Hf2CSn MAX phase, N_C defect, substituted fraction x = 1/8 by TPSS (remark: doubtful) → near-Fermi-level density of states (DOS, window half-width ≈ 0.4 eV) 0.320 states/eV per atom
orthorhombic AlPb2TaO6 in Pmm2, neutral V_O defect (site 2 of 5), 40-atom supercell, referenced to the pure elements by PBEsol → E_f 5.0 eV
anatase iridium oxide(1 1 0), thickness t = 6.8 Å by r²SCAN → near-Fermi-level density of states (DOS, window half-width ≈ 0.2 eV) 0.621 states/eV per atom
rhombohedral Sn3Ge5 in R3 by r²SCAN → near-Fermi-level density of states (DOS, window half-width ≈ 0.4 eV) 0.297 states/eV per atom
tetragonal LiSbSe2 in I41/amd by PET-OMat-S (machine-learned potential) → ΔE_f -0.6 eV/atom
Li2ZrTeO6 in R3, Nb substituting for Te, 1 in 4 by mBJ → net spin magnetization integrated over the cell 1 μB, largest atomic spin magnetic moment 0.305 μB
rock-salt HfN in Fm-3m, (001) surface, 11.4 Å film by PET-MAD-S 1.6 (machine-learned potential) → surface energy γ 1.4 J m-2
tetragonal Nb2Cr2CN in P4mm, Mn_Cr defect (next to 1 N), substituted fraction x = 1/8 by LDA (remark: doubtful) → ΔE_sub 0.1 eV
alpha-LaS2 in P21/c, Sb substituting for S (next to 5 La), 1 in 16 by WC (remark: doubtful: it includes the strain energy of another functional's geometry) → ΔE_sub 4.0 eV
monoclinic BiSbSTe2 in Cm by r²SCAN → volume per atom 33 Å^3/atom
alpha-tantalum hemicarbide(10-10) in P-3m1, thickness t = 13.4 Å by optB86b-vdW → near-Fermi-level density of states (DOS, window half-width ≈ 0.2 eV) 0.658 states/eV per atom
wurtzite-derived magnesium germanium nitride by PET-OMat-S (machine-learned potential) → volume per atom 12 Å^3/atom
orthorhombic HfVN2(0 0 1) in Pmmn, thickness t = 10.2 Å by PBE → average nearest-neighbor distance ⟨d_NN⟩ 2.126 angstrom, slab thickness d between the centres of the outermost atoms 8.864 angstrom, shortest interatomic distance d_min 2.105 angstrom
AlB2N3 in I-4m2, (100) surface, 4.1 Å film by PBEsol → surface energy γ 2.6 J m-2
monoclinic GaAlSb2 in Cm by LAK → calculated max. energy gap near E_F 0.883 eV, calculated energy gap between occupied and unoccupied states 0.883 eV
rhombohedral InGaSeTe in R3m, at a (0001) biaxial strain of +1%, indices referred to the ordered structure's axes by HSE06 → calculated max. energy gap near E_F 0.425 eV, calculated energy gap between occupied and unoccupied states 0.425 eV
monoclinic Al4GaAsSb4 in Cm by LAK → volume per atom 29 Å^3/atom
4H-niobium diselenide in P-6m2 by PBE+D3(BJ) → lattice parameter a 3.426 angstrom, c-axis length 24.48 angstrom; vs expt.: a = 3.449, c = 25.19 Å (layered hexagonal)
triclinic NbSeSBr2 in P-1 by HSE06@PBE → calculated E_g (direct) 2.190 eV
monoclinic BiSb2AsSeTe5 in Cm by PBE+D3(BJ) → volume per atom 30 Å^3/atom
zinc-blende SnSi by MACE-MPA-0 (machine-learned potential) → Hill-averaged shear modulus G_H 26.13 GPa, E_Hill 69.68 GPa, alloy formation energy referenced to the Fd-3m phases of silicon and tin 143.2 meV/atom, VRH Poisson's ratio 0.334, longitudinal wave velocity of the polycrystalline aggregate 4.839 km/s, v_t (polycrystal) 2.419 km/s
trigonal InGa3Te2Se2 in P3m1, Si_Ga defect (next to 1 Ga and 3 Te), Si doping level: 16.7% by PBE+D3(BJ) → lattice parameter a 3.992 angstrom, c-axis length 16.30 angstrom, average nearest-neighbor distance at the 4-coordinate dopant site 2.610 angstrom, per-atom volume change ΔV/V_0 -0.660 %
rhombohedral Si2CGe(11-20) in R3m, thickness t = 6.9 Å by LDA → DOS(E_F) 0.303 states/eV per atom
Ge2PBr in Pmn21 by rev-vdW-DF2 → ΔE_f -0.3 eV/atom
In2GaAlP4 in Cm, (010) surface, 6.0 Å film by PBEsol → surface energy γ 0.7 J m-2
tetragonal MnFeSe2 in P-4m2, two-dimensional (2D) nanosheet, 2L by rev-vdW-DF2 → calculated energy gap 0.0 eV
tetragonal RuAl2(1 1 0) in I4/mmm, thickness t = 4.5 Å by r²SCAN → surface energy γ 2.0 J m-2
zinc-blende SiGe in F-43m by PBEsol → lattice parameter a 5.538 angstrom, crystal density 3.938 g cm⁻³, average nearest-neighbor distance ⟨d_NN⟩ 2.398 angstrom, shortest distance between non-H atoms 2.398 angstrom
monoclinic HfZrTi2O8 in Cm, neutral V_Ti defect (site 1 of 2), 36 atoms per supercell by r²SCAN → net spin magnetization integrated over the cell 4 μB, largest atomic spin magnetic moment 1.200 μB
rhombohedral Ga2Al3P4As(11-20) in R3m, thickness t = 5.8 Å by r2SCAN+rVV10 → calculated energy gap 0.6 eV
cubic bismuth stannate by PBE0@PBE → calculated energy gap 4.5 eV; vs expt.: Bi2Sn2O7 (phase not stated): optical gap = 2.79 eV (powder, direct-transition Tauc plot, UV-vis diffuse reflectance)
monoclinic CdZn5S4Se2 in Cm by MACE-MPA-0+D3(BJ) (machine-learned potential) → Hill-averaged shear modulus G_H 25.81 GPa, E_Hill 68.94 GPa, max. Γ phonon freq. (computed cell) 324.7 cm^-1